Calculated properties

crystal & space group & theory & result & experiment \\
\hline
USeAs & P4/nmm & PBEsol+SOC & calculated bandgap energy 0.00 eV & band gap = 0 eV (PbFCl type, metallic, no gap) \\
Y$_{5}$Mo$_{2}$O$_{12}$ & C2/m & DFT (r2SCAN) & magnetization M 0.05 Bohr magnetons per atom & - \\
TaNbV$_{2}$C$_{3}$ & R3m & MACE-MPA-0 (machine-learned potential) & lowest zone-centre optic mode frequency (negative when imaginary) 73.16 cm⁻¹ & - \\
NbSnO$_{4}$ & Cmmm & PBEsol+DMFT & calculated bandgap energy 0.00 eV & - \\